Task: estimate the r²SCAN+U result for Li₃V₂O₅ in C2/m.
Answer: density 3.87 g/cm³ and energy above competing phases 25 meV/atom

Q: What does optB86b-vdW give for CuSbSe2 in Cmc21?
A: The density is 5.82 g/cm³ and the energy above competing phases is 32 meV/atom.

Task: estimate the r²SCAN+rVV10 result for Rb2Ra2V3F12 in P-3m1.
Answer: density 5.83 g/cm³, energy above competing phases 24 meV/atom and cohesive energy 5.02 eV/atom

Q: What does r²SCAN give for K₂BN₂ in I4/mmm?
A: The density is 2.02 g/cm³, the energy above competing phases is 248 meV/atom and the cohesive energy is 3.90 eV/atom.